First-principles data

According to HSE06 hybrid DFT, D024 HfPt3 [#194] (r2SCAN-optimized geometry) has a product ρλ of resistivity and mean free path (constant mean free path, along a) of 96.9 ×10⁻¹⁶ Ω m², a product ρλ of resistivity and mean free path (constant mean free path, along c) of 49.7 ×10⁻¹⁶ Ω m² and a product ρλ of resistivity and mean free path (constant mean free path, from the conductivity's mean over directions) of 73.6 ×10⁻¹⁶ Ω m². At the r2SCAN meta-GGA level, CsK2 [#194] (r2SCAN-optimized geometry) shows a product ρλ of resistivity and mean free path (constant mean free path, along a) of 38.1 ×10⁻¹⁶ Ω m², a product ρλ of resistivity and mean free path (constant mean free path, along c) of 34.8 ×10⁻¹⁶ Ω m² and a product ρλ of resistivity and mean free path (constant mean free path, from the conductivity's mean over directions) of 36.9 ×10⁻¹⁶ Ω m².